DFT results

Calculations on Ti5Si4 (Pnma) with r²SCAN yield a bulk modulus of 150 GPa.

Calculations on TiNiZn2 (Fm-3m) with r²SCAN yield a bulk modulus of 147 GPa.

Calculations on Li3Sn3S8 (R-3m) with r²SCAN+rVV10 yield a bulk modulus of 46 GPa.

With r²SCAN, we obtain for CuBe2 (I4/mmm) a bulk modulus of 146 GPa.

With r²SCAN, we obtain for BeThO3 (Pm-3m) a bulk modulus of 250 GPa.

With r²SCAN+U+rVV10, we obtain for LiCuO2 (P21/c) a bulk modulus of 97 GPa.

With GGA-PBEsol, we obtain for PbHgS2 (C2/m) a bulk modulus of 39 GPa.

Calculations on TiSn6O8 (F-43m) with r²SCAN yield a bulk modulus of 34 GPa.

With r²SCAN, we obtain for Si31C33 (P3m1) a bulk modulus of 230 GPa.

Calculations on Mg3Al8Si3P14 (Pm) with GGA-PBEsol yield a bulk modulus of 82 GPa.

With r²SCAN, we obtain for Mg5B6O2 (R-3m) a bulk modulus of 155 GPa.

Calculations on CaPt2AuB (I4mm) with r²SCAN yield a bulk modulus of 153 GPa.

With GGA-PBEsol, we obtain for Zn5Ga (P-62m) a bulk modulus of 79 GPa.

With r²SCAN, we obtain for VTcN (P4/nmm) a bulk modulus of 285 GPa.

With LDA, we obtain for Hf3VB8 (P6/mmm) a bulk modulus of 282 GPa.

With r²SCAN+U, we obtain for RaCr2VO6 (Cmc21) a bulk modulus of 105 GPa.

Calculations on BiSbTe2Se (R3m) with r²SCAN+rVV10 yield a bulk modulus of 33 GPa.

Calculations on ScTc2 (Fd-3m) with r²SCAN yield a bulk modulus of 200 GPa.

With r²SCAN+U, we obtain for γ-LiV2O5 a bulk modulus of 74 GPa.

With r²SCAN+U, we obtain for Co2VO4 (P41) a bulk modulus of 178 GPa.

With r²SCAN+rVV10, we obtain for CsScO2 (Pbca) a bulk modulus of 51 GPa.

Calculations on MgGe3Te4 (R3m) with r²SCAN+rVV10 yield a bulk modulus of 42 GPa.

With r²SCAN+rVV10, we obtain for CdAs2 (Aea2) a bulk modulus of 53 GPa.

With r²SCAN, we obtain for MgCoB4 (P6/mmm) a bulk modulus of 177 GPa.